First-principles data

* Pt7ZnGe2 (I4/mmm, #139): r²SCAN net magnetic moment μ 0.00 μ_B/atom
* Tb2Os2Ge2B (C2/m, #12): GGA-PBEsol (remark: 4f moments left out) net magnetic moment μ 0.00 μ_B/atom
* Mg4CdS5 (R3m): r²SCAN net magnetic moment μ 0.00 μ_B/atom
* LaPdGe (P63/mmc): r²SCAN net magnetic moment μ 0.00 μ_B/atom
* AsTeSe4 (C2/m, #12): r2SCAN+rVV10 net magnetic moment μ 0.00 μ_B/atom
* strontium germanate (P21/c, #14): r2SCAN+rVV10 net magnetic moment μ 0.00 μ_B/atom
* Sr3Mg8V(PO4)8 (P-3, #147): PBE0 (remark: the magnetic order is undecided) net magnetic moment μ 0.06 μ_B/atom
* OsSbS (P21/c): r²SCAN net magnetic moment μ 0.00 μ_B/atom
* KCa8Mn15Sb16 (Cm, #8): r2SCAN+rVV10 (remark: the magnetic order is undecided) net magnetic moment μ 0.13 μ_B/atom
* Fe2Pt3Al (P4/mmm, #123): r²SCAN (remark: the magnetic order is undecided) net magnetic moment μ 0.00 μ_B/atom
* Ti3SnO8 (P2, #3): r2SCAN+rVV10 net magnetic moment μ 0.00 μ_B/atom
* Cu2ZnSiTe2Se2 (C2, #5): HSE net magnetic moment μ 0.00 μ_B/atom